Simulation summary

1. La2NiGaSi2 (Imm2), (010) surface, 6.3 Å film: HSE06 density of states N(E) averaged over approximately EF ± 0.2 eV 0.661 states/eV per atom
2. L12 NbRu3, lithium incorporated on the ruthenium sublattice (Li_{Ru}), 1 of 24 replaced: optB88-vdW (remark: doubtful: it includes the strain energy of another functional's geometry) substitution energy E_sub 0.68 eV
3. Hf2 Pt3 S7 Se3 (Cm), nanosheet, 1-layer: HSE06+D3(BJ) (remark: doubtful) IP 6.03 eV
4. platinum tin vanadium selenide (PtSnV2Se8) (C2/m), nanosheet, 1-layer: r2SCAN+D3(BJ) magnetization M 0.17 Bohr magnetons per atom
5. lanthanum tin selenide (La2SnSe5) (Pbam), (100) slab, 4.0 Å slab: r²SCAN calculated minimum direct energy gap 1.227 eV
6. nickel aluminum arsenide (Ni5AlAs) (P4/mmm): PBEsol density of states N(E) averaged over approximately EF ± 0.4 eV 0.382 states/eV per atom
7. Ca-Mg-Cu compound CaMg2Cu4 (I4/mmm), (100) slab, 9.9 Å slab: r2SCAN+rVV10 (remark: doubtful) density of states N(E) averaged over approximately EF ± 0.2 eV 0.428 states/eV per atom
8. lithium zirconium oxide (Li2ZrO3) (Cmmm), (100) slab, 6.3 Å slab: HSEsol EA 2.11 eV
9. palladium tin telluride (Pd6SnTe2) (P-62m), (10-10) slab, 12.9 Å slab: LDA density of states N(E) averaged over approximately EF ± 0.2 eV 0.409 states/eV per atom
10. Ta5Mo (P4/mmm): EAM (force field) (remark: without LO-TO splitting) maximum zone-center phonon frequency (no LO-TO splitting) 180 cm⁻¹
11. Ni-Al compound Ni5Al3 (Cmmm), platinum incorporated on the nickel sublattice (Pt_{Ni}) (next to 6 Al and 7 Ni), 1 of 20 replaced: LDA density of states N(E) averaged over approximately EF ± 0.4 eV 0.442 states/eV per atom
12. calcium hafnium niobium nitride (Ca4HfNb3N8) (R-3m), oxygen incorporated on the nitrogen sublattice (O_{N}) (next to 3 Ca and 3 Nb), doped with 6.25% oxygen: vdW-DF3-opt1 density of states N(E) averaged over approximately EF ± 0.4 eV 0.317 states/eV per atom
13. Nb-W-Mo compound NbW4Mo5 (P4/mmm), (110) slab, 8.9 Å slab: r2SCAN+SOC work function 4.69 eV
14. La5 Sb1 Si2 (Fmmm): HSEsol+SOC density of states N(E) averaged over approximately EF ± 0.4 eV 0.947 states/eV per atom
15. In2AlPAs2 (P-3m1), (10-10) surface, 13.4 Å film: r²SCAN work function 4.63 eV
16. Sr-Mg-Al compound Sr3MgAl8 (R3m), tin incorporated on the aluminum sublattice (Sn_{Al}) (site 2 of 4), 1 of 32 replaced: r²SCAN substitution energy E_sub -0.42 eV